Simulation summary

| Compound | System | Theory | Summed spin population Σρ(Ge) [electrons] | Summed spin population Σρ(O) [electrons] | Summed spin population Σρ(Y) [electrons] |
|---|---|---|---|---|---|
| tetragonal GeO2 | Y dopant on a Ge site (Y_Ge), net charge 0, electron spin 1/2, roughly Cs local symmetry | PBEsol on HSE06 geometries | -0.03 | 1.03 | 0.00 |